Ba2Mg2Sb2O (space group P63/mmc), neutral O vacancy, 42-atom cell by SCAN (remark: doubtful) => computed largest energy gap near the Fermi level 0.518 eV
ordered In$_{0.8}$Al$_{0.2}$N (space group No. 8), neutral V$_{N}$ (site 4 of 5), supercell size: 30 atoms by HSE06 => computed largest energy gap near the Fermi level 1.923 eV, computed gap between the highest occupied and lowest unoccupied levels 0.000 eV
Cs$_2$GeSe$_4$ (space group No. 2), neutral V$_{Se}$ (site 1 of 3), supercell size: 28 atoms by GW (G0W0@PBE) => computed largest energy gap near the Fermi level 2.990 eV, computed gap between the highest occupied and lowest unoccupied levels 2.990 eV
Mg$_2$Zn$_2$S$_3$Se (space group No. 6), neutral V$_{S}$ (site 3 of 3), supercell size: 32 atoms by HSE06 => computed largest energy gap near the Fermi level 3.053 eV, computed gap between the highest occupied and lowest unoccupied levels 3.053 eV
MgCd$_2$STe$_2$ (space group No. 156), vanadium replacing Cd (next to 3 S and 1 Te), 1 out of 8 by HSE06 (remark: doubtful: the cell's symmetry or starting geometry may have kept it from a lower structure) => computed largest energy gap near the Fermi level 1.042 eV, computed gap between the highest occupied and lowest unoccupied levels 0.000 eV
NaBS$_2$ (space group No. 167), O$_{S}$ (2-fold site), 1 out of 24 by LDA => computed largest energy gap near the Fermi level 2.551 eV, computed gap between the highest occupied and lowest unoccupied levels 2.551 eV
Y$_2$Sc$_3$InN$_6$ (space group No. 47), Ge$_{In}$, 1 out of 4 by PBEsol => computed largest energy gap near the Fermi level 0.428 eV, computed gap between the highest occupied and lowest unoccupied levels 0.000 eV
Fe1 La2 O6 Sn1 (space group #148) by HSE12s (remark: not the ground state; doubtful) => computed largest energy gap near the Fermi level 3.684 eV